DFT results

Formula	Case	Theory	Remark	Result
aqueous cleavage of the Ge-Ge bond of Ge(OGeH3)2(GeH3)-GeH3 (a cluster model of germanium under its native oxide) by F⁻	1 M etchant, +3 explicit H2O, direct reaction, no adduct formed	PBE0-D3(BJ)/SMD//B3LYP-D4	this method missed its lab check; no saddle was found, so a constrained structure stands in for it; in ωB97M-V/SMD it lies below a neighboring minimum, so is no barrier from that side	Gibbs energy at 25 °C of the second transition state, where the germanium–oxygen bond forms, referenced to infinitely separated reactants 118.2 kJ mol⁻¹
H3O⁺-mediated In–As bond hydrolysis in In(OH)2(H2O)–AsH2 (InAs cluster model) in aqueous solution	with 1 more explicit water and 1 M etchant, by hydrolysis	r2SCAN-D4/SMD//B3LYP-D4	this method missed its lab check; in ωB97M-V/SMD it lies below a neighboring minimum, so is no barrier from that side; includes the metal's uptake of water; the metal may hold too few waters; with so few waters the separated reactants lie too high, so the etchant seems too reactive	ΔG_TS2 relative to the free reactants (In-As breaking, T = 25 °C) 11.4 kJ mol⁻¹
Si-Ge bond breaking by HF2⁻(aq) in SiGe modeled as a Si(GeH3)(SiH3)(OH)-GeH3 cluster	3 additional explicit H₂O, etchant at 1 mol L⁻¹, associative reaction path	PBE0-D3(BJ)/SMD//B3LYP-D4	this method missed its lab check; no saddle was found, so a constrained structure stands in for it	ΔG_TS2 relative to the free reactants (Si-Ge breaking, T = 25 °C) 64.0 kJ mol⁻¹
the aqueous cleavage of the Si-O bond of Si(CH3)2-O in the ring Si(CH3)2O(SiH2O) (a cluster model of a low-k organosilicate) by H3PO4	3 further explicit waters, etchant at 1 mol/L, associative path	ωB97M-V/SMD//B3LYP-D4	this method missed its lab check; in ωB97M-V/SMD it lies below a neighboring minimum, so is no barrier from that side	TS2 free energy vs. free reactants (2 H transfers, 25 °C) 41.1 kJ mol⁻¹
reaction of the SnO2 model cluster Sn(OH)3-OSn(OH)3 with two molecules of HF in water that breaks the Sn–O bond	via initial addition of the incoming ligand to the metal, 1 M etchant as a preformed complex, 3 added explicit waters	r2SCAN-D4/SMD//B3LYP-D4	this method missed its lab check; includes the metal's uptake of water; the metal may hold too few waters; forms with a further bridge, which can be much lower, were left out	G(TS2) − G(separated reactants) for the Sn–F bond-forming and H-transfer step at 25 °C -110.0 kJ mol⁻¹
Si-N bond-breaking reaction in wet etching of silicon nitride by aqueous H3PO4 plus H3O⁺ (cluster model Si(NHSiH3)F2-NHSiH3)	reactants plus 3 explicit H2O, preformed etchant complex conc. 1 M, associative mechanism	PBE0-D3(BJ)/SMD//B3LYP-D4	this method missed its lab check; the vibrations don't confirm a saddle	ΔG_TS2 relative to the free reactants (Si-N breaking, T = 25 °C) 14.9 kJ mol⁻¹
the aqueous cleavage of the Hf-O bond of Hf(OH)3-OHf(OH)3 (a cluster model of HfO2) by H2O2 (keeping its O-O bond)	3 further explicit waters, etchant at 1 mol/L, a path on which the metal first binds the new group	ωB97M-V/SMD//B3LYP-D4	this method missed its lab check; in ωB97M-V/SMD it lies below a neighboring minimum, so is no barrier from that side; includes the metal's uptake of water; the metal may hold too few waters; forms with a further bridge, which can be much lower, were left out	Gibbs energy ΔG of transition state 2 (transfer of hydrogen) relative to the infinitely separated reactants at 25 °C -107.2 kJ mol⁻¹; TS3 free energy referenced to the free reactants (H transfer, 25 °C) -126.0 kJ mol⁻¹
splitting of the Ge–Ge bond of the SiGe model cluster Ge(SiH3)2(OH)-GeH3 in water with OH⁻ as the etching species	3 additional explicit H₂O, etchant at 1 mol L⁻¹, associative reaction path	LC-ωPBE-D3(BJ)/SMD//B3LYP-D4	this method missed its lab check	ΔG(TS2, Ge–Ge cleavage) vs. separated reactants at 25 °C 85.7 kJ mol⁻¹
cleavage of the Si–O bond in the Al silicate model cluster SiF3-OAl(OH)2(H2O) by aqueous HF2⁻	3 additional explicit H₂O, etchant at 1 mol L⁻¹, associative reaction path	ωB97M-V/SMD//B3LYP-D4	this method missed its lab check; in ωB97M-V/SMD it lies below a neighboring minimum, so is no barrier from that side; includes the metal's uptake of water; the metal may hold too few waters; forms with a further bridge, which can be much lower, were left out	TS2 free energy vs. free reactants (2 H transfers, 25 °C) -26.2 kJ mol⁻¹
HCl-mediated Ge–O bond scission in the SiGe model cluster GeH(SiH3)2-OH in water	reactants plus 3 explicit H2O, preformed etchant complex conc. 1 M, associative mechanism	ωB97M-V/SMD//B3LYP-D4	this method missed its lab check; no saddle was found, so a constrained structure stands in for it	ΔG_TS2 relative to the free reactants (Ge-O breaking, T = 25 °C) -11.4 kJ mol⁻¹
aqueous cleavage of the Si-O bond of Si(OH)2-O in the ring Si(OH)2O(SiH2O)3 (a cluster model of SiO2) by HF2⁻ with NH4⁺	reactants plus 3 explicit H2O, preformed etchant complex conc. 1 M, associative mechanism	ωB97M-V/C-PCM//B3LYP-D4	this method missed its lab check; in ωB97M-V/SMD it lies below a neighboring minimum, so is no barrier from that side	Gibbs energy ΔG of transition state 2 (transfer of hydrogen) relative to the infinitely separated reactants at 25 °C 38.2 kJ mol⁻¹
aqueous-phase hydrolysis of the Ga-As linkage by water in the Ga(OH)2(H2O)-AsH2 cluster representing GaAs	1 M etchant, no further explicit water, hydrolysis	r2SCAN-D4/SMD//B3LYP-D4	this method missed its lab check; includes the metal's uptake of water; the metal may hold too few waters	ΔG_TS2 relative to the free reactants (Ga-As breaking, T = 25 °C) 28.2 kJ mol⁻¹
aqueous cleavage of the Al-O bond of Al(OH)2(H2O)-OSi(OH)3 (a cluster model of a silicate of Al) by acetic acid	3 additional explicit water molecules, 1 M etchant, pathway in which the metal first binds the incoming group	LC-ωPBE-D3(BJ)/SMD//B3LYP-D4	this method missed its lab check; in ωB97M-V/SMD it lies below a neighboring minimum, so is no barrier from that side; includes the metal's uptake of water; the metal may hold too few waters; forms with a further bridge, which can be much lower, were left out	Gibbs energy ΔG of transition state 2 (transfer of hydrogen) relative to the infinitely separated reactants at 25 °C -7.3 kJ mol⁻¹
reaction of HF and H3O⁺ with GeH(GeH3)2-GeH3 in water breaking the Ge-Ge bond (cluster model of Ge)	cluster + 3 explicit waters, 1 mol dm⁻³ etchant as a preassociated complex, dissociative	ωB97M-V/C-PCM//B3LYP-D4	this method missed its lab check; no saddle was found, so a constrained structure stands in for it	G(TS2) − G(separated reactants) for the Ge–F bond-forming and H-transfer step at 25 °C 142.8 kJ mol⁻¹